Calculations on La2PtAuGa4Al8 (space group I4/mmm) with PET-OMat-S (machine-learned potential) yield a VRH shear modulus G of 36.80 GPa, a Hill-averaged Young's modulus of 96.52 GPa, a single-crystal elastic constant C11 of 131.4 GPa, a single-crystal elastic constant C12 of 54.51 GPa, a single-crystal elastic constant C13 of 72.12 GPa and a single-crystal elastic constant C33 of 108.3 GPa.
With PET-OMat-S (machine-learned potential), we obtain for ZrTiC2 (space group P-3m1) a VRH shear modulus G of 163.1 GPa, a Hill-averaged Young's modulus of 394.3 GPa, a single-crystal elastic constant C11 of 446.6 GPa, a single-crystal elastic constant C12 of 118.1 GPa, a single-crystal elastic constant C13 of 118.9 GPa and a single-crystal elastic constant C33 of 427.5 GPa.
With SevenNet-0 (machine-learned potential), we obtain for Ba6Cu5O15 (space group R32) a VRH shear modulus G of 16.01 GPa, a Hill-averaged Young's modulus of 45.23 GPa, a single-crystal elastic constant C11 of 126.3 GPa, a single-crystal elastic constant C12 of 67.92 GPa, a single-crystal elastic constant C13 of 58.13 GPa and a single-crystal elastic constant C33 of 157.7 GPa.
With DFT-r2SCAN, we obtain for In5Ga3As8 (space group C2/m) a VRH shear modulus G of 32.15 GPa, a Hill-averaged Young's modulus of 84.31 GPa, a ν_VRH of 0.311, a longitudinal sound velocity v_l (polycrystalline) of 4.184 km s⁻¹, a polycrystalline transverse sound velocity of 2.191 km s⁻¹ and a θ_D from elastic constants of 262.7 K.
Calculations on Y3CoAg2 (space group P4/mmm) with MACE-MPA-0 (machine-learned potential) yield a VRH shear modulus G of 30.85 GPa, a Hill-averaged Young's modulus of 80.50 GPa, a single-crystal elastic constant C11 of 119.6 GPa, a single-crystal elastic constant C12 of 43.06 GPa, a single-crystal elastic constant C13 of 50.47 GPa and a single-crystal elastic constant C33 of 94.05 GPa.
Calculations on NiPdTi2 (space group Pm) with MACE-MPA-0 (machine-learned potential) (remark: doubtful) yield a VRH shear modulus G of 26.89 GPa, a Hill-averaged Young's modulus of 75.76 GPa, a ν_VRH of 0.409, a longitudinal sound velocity v_l (polycrystalline) of 4.843 km s⁻¹, a polycrystalline transverse sound velocity of 1.904 km s⁻¹ and a θ_D from elastic constants of 262.9 K.
Calculations on Cd3Hg2Se4Te (space group R3m) with DFT-PBEsol yield a VRH shear modulus G of 14.39 GPa, a Hill-averaged Young's modulus of 39.33 GPa, a single-crystal elastic constant C11 of 72.89 GPa, a single-crystal elastic constant C12 of 39.53 GPa, a single-crystal elastic constant C13 of 34.72 GPa and a single-crystal elastic constant C33 of 77.95 GPa.
Calculations on Cu4LiAl (space group C2/m) with PET-OMAD-S (machine-learned potential) yield a VRH shear modulus G of 45.07 GPa, a Hill-averaged Young's modulus of 119.3 GPa, a ν_VRH of 0.324, a longitudinal sound velocity v_l (polycrystalline) of 5.080 km s⁻¹, a polycrystalline transverse sound velocity of 2.593 km s⁻¹ and a θ_D from elastic constants of 378.9 K.
With EAM (force field), we obtain for Ti4MoCu3 (space group P4/mmm) a VRH shear modulus G of 49.11 GPa, a Hill-averaged Young's modulus of 130.2 GPa, a single-crystal elastic constant C11 of 157.7 GPa, a single-crystal elastic constant C12 of 108.5 GPa, a single-crystal elastic constant C13 of 109.5 GPa and a single-crystal elastic constant C33 of 146.9 GPa.
Calculations on In4AlPAs4 (space group Cm) with SevenNet-l3i5+D3(BJ) (machine-learned potential) yield a VRH shear modulus G of 25.36 GPa, a Hill-averaged Young's modulus of 66.31 GPa, a ν_VRH of 0.307, a Vickers hardness H_V from an empirical formula of 3.829 GPa, a longitudinal sound velocity v_l (polycrystalline) of 4.237 km s⁻¹ and a polycrystalline transverse sound velocity of 2.234 km s⁻¹.
Calculations on Cd4SnS4Te (space group R3m) with MACE-MPA-0 (machine-learned potential) yield a VRH shear modulus G of 20.54 GPa, a Hill-averaged Young's modulus of 55.14 GPa, a single-crystal elastic constant C11 of 80.99 GPa, a single-crystal elastic constant C12 of 48.26 GPa, a single-crystal elastic constant C13 of 44.46 GPa and a single-crystal elastic constant C33 of 88.06 GPa.
With EAM (force field), we obtain for Co5Pd3 (space group R3m) a VRH shear modulus G of 60.97 GPa, a Hill-averaged Young's modulus of 164.6 GPa, a single-crystal elastic constant C11 of 283.8 GPa, a single-crystal elastic constant C12 of 141.1 GPa, a single-crystal elastic constant C13 of 124.0 GPa and a single-crystal elastic constant C33 of 297.5 GPa.
With PET-OMat-S (machine-learned potential), we obtain for Y3Ru2Al (space group P4/mmm) (constrained to the Y3Ru2In lattice) a VRH shear modulus G of 33.09 GPa, a Hill-averaged Young's modulus of 85.68 GPa, a single-crystal elastic constant C11 of 135.9 GPa, a single-crystal elastic constant C12 of 47.37 GPa, a single-crystal elastic constant C13 of 45.97 GPa and a single-crystal elastic constant C33 of 88.91 GPa.
Calculations on Ag7Pb (space group Fm-3m) with EAM (force field) yield a VRH shear modulus G of 16.78 GPa, a Hill-averaged Young's modulus of 47.18 GPa, a single-crystal elastic constant C11 of 92.90 GPa, a single-crystal elastic constant C12 of 79.19 GPa, a single-crystal elastic constant C44 of 30.07 GPa and a ν_VRH of 0.406.
Calculations on Cd3Hg3SSe5 (space group Cm) with MACE-MPA-0 (machine-learned potential) yield a VRH shear modulus G of 12.69 GPa, a Hill-averaged Young's modulus of 34.46 GPa, a ν_VRH of 0.358, a longitudinal sound velocity v_l (polycrystalline) of 3.017 km s⁻¹, a polycrystalline transverse sound velocity of 1.419 km s⁻¹ and a θ_D from elastic constants of 153.0 K.
Calculations on Ca10N4SeS3 (space group P1) with PET-OMAD-S (machine-learned potential) yield a VRH shear modulus G of 33.53 GPa, a Hill-averaged Young's modulus of 85.12 GPa, a ν_VRH of 0.269, a longitudinal sound velocity v_l (polycrystalline) of 6.094 km s⁻¹, a polycrystalline transverse sound velocity of 3.425 km s⁻¹ and a θ_D from elastic constants of 415.3 K.